Q: What does r2SCAN with HSE06 band edges give for Ga on Si's site in Ru2Si3 (Pbcn) (site 8d at 0.13 0.4 0.4, in the growth that favours it most)?
A: The formation energy with Fermi level in mid gap is 0.15 eV.

Task: estimate the r2SCAN+rVV10 with HSE06 band edges result for V_In in chalcopyrite AgInSe2 (in the growth that favours it most).
Answer: formation energy with Fermi level in mid gap 2.16 eV

Q: What does r2SCAN with HSE06 band edges give for O on C's site in B4C (Cm) (site 2a at 0.57 0 0.92, in the growth that favours it most) (remark: further charges may be stable)?
A: The formation energy with Fermi level in mid gap is 2.70 eV.

Task: estimate the r2SCAN with HSE06 band edges result for H_i in BaGa2Si2O8 (#15) (in the growth that favours it most) (remark: further charges may be stable).
Answer: formation energy with Fermi level in mid gap 0.75 eV

Task: estimate the r2SCAN with HSE06 band edges result for H_i in moganite (SiO2) (in the growth that favours it most).
Answer: formation energy with Fermi level in mid gap 1.82 eV

Q: What does r2SCAN with HSE06 band edges give for V_Ta in TaO(PO4) (#62) (in the growth that favours it most) (remark: further charges may be stable; By its imaginary polar vibration the perfect crystal would distort at 0 K, and these numbers are for the undistorted form)?
A: The formation energy with Fermi level in mid gap is 8.30 eV.

Q: What does r2SCAN with HSE06 band edges give for V_O in wolframite-type GaTaO4 (site 4g at 0.23 0.11 0.92, in the growth that favours it most)?
A: The formation energy with Fermi level in mid gap is 0.34 eV.

Task: estimate the r2SCAN+rVV10 with HSE06 band edges result for Mg_Nd in thallium neodymium sulfide (TlNdS2) (#166) (in the growth that favours it most).
Answer: formation energy with Fermi level in mid gap -0.04 eV

Task: estimate the r2SCAN with HSE06 band edges result for F_O in BaCa2MgSi2O8 (#147) (site 2d at 1/3 2/3 0.01, in the growth that favours it most).
Answer: formation energy with Fermi level in mid gap 0.34 eV

Q: What does r2SCAN with HSE06 band edges give for Al on Mg's site in MgGa4O7 (C2/c) (in the growth that favours it most)?
A: The formation energy with Fermi level in mid gap is -0.92 eV.

Task: estimate the r2SCAN+rVV10 with HSE06 band edges result for Se_Hg in mercury zinc selenide (HgZn3Se4) (#31) (in the growth that favours it most) (remark: further charges may be stable).
Answer: formation energy with Fermi level in mid gap 1.41 eV

Task: estimate the r2SCAN with HSE06 band edges result for V_O in Nb2O2(Se2O5)(SeO3)2 (#7) (site 2a at 0.59 0.1 0.33, in the growth that favours it most) (remark: further charges may be stable).
Answer: formation energy with Fermi level in mid gap 0.79 eV